First-principles data

Ru2Fe4CoNi5 (#107) by PBEsol => density 9.602 g/cm³, mean distance to the nearest neighbour 2.490 Å, lattice constant a 3.551 Å, lattice constant c 21.34 Å, mean distance from Ni to its 12 nearest neighbours 2.512 Å, mean distance from Co to its 12 nearest neighbours 2.515 Å
Ge2SbBiS5 (P3m1), sheet, 1 layer by rev-vdW-DF2 (remark: doubtful) => ionization potential 6.0 eV
SnSi2 (#74), (1 1 0) facet, 9.7 Å slab, dangling bonds saturated with H by LDA => electron affinity 3.8 eV
MoCrO5S (Pm), sheet, 2 layers by PET-OMat-S+D3(BJ) (machine-learned potential) => cleavage energy 0.3 J/m²
S (sulfur) (#65), (0 0 1) facet, thickness t = 15.5 Å by r2SCAN => density of states within about 0.2 eV of the Fermi level 0.496 states/eV per atom
In3Ga2P3As2 (Cm), neutral Ga vacancy (next to 3 As and 1 P), 30-atom cell by PBEsol (remark: doubtful) => net spin moment of the cell 0.249 μB, largest spin moment on one atom 0.040 μB
MnCoAl2 (#123), (1 1 0) facet, thickness t = 5.9 Å by PBEsol => work function 4.8 eV
BaTiO3 (Amm2), F substituting for O (next to 2 Ti), 1 in 18 by SevenNet-l3i5+D3(BJ) (machine-learned potential) => substitution energy -0.7 eV
ordered Al0.5In1.5BPAs2 (#5) by PBE => volume 22 Å³ per atom
Hf2NbWO8 (#1) by MS2 (remark: doubtful: it includes the strain energy of another functional's geometry) => energy of formation -2.8 eV per atom
ordered SnSi1.5Ge0.5N4 (#6) by PBEsol => volume 12 Å³ per atom
ZrPtS2Se2 (Pm), sheet, 2 layers by PBE0@PBE => calculated smallest direct gap 1.988 eV
CoNi2Al3 (#164), Ga replacing Al (next to 2 Co and 6 Ni), 1 out of 18 by PBEsol => density of states within about 0.4 eV of the Fermi level 0.584 states/eV per atom, spin polarisation near the Fermi level -1.84 %, largest spin moment on one atom 0.070 μB
rhombohedral antimony selenide, neutral Sb-site vacancy, Se-rich limit, 35-atom supercell by PBE+D3(BJ) => defect formation energy 1.2 eV
W2MoReSe8, two-dimensional crystal by PBEsol => energy of formation -0.5 eV per atom
Co2RhAl3 (P-3m1) by r2SCAN => calculated band gap 0.0 eV